DFT results

| Crystal | Symmetry | Theory | Mean onsite force constant of the iron atoms [N/m] | Mean onsite force constant of the oxygen atoms [N/m] | Mean onsite force constant of the nitrogen atoms [N/m] |
|---|---|---|---|---|---|
| FeON | I4/mmm | r2SCAN | 175 | 141 | 611 |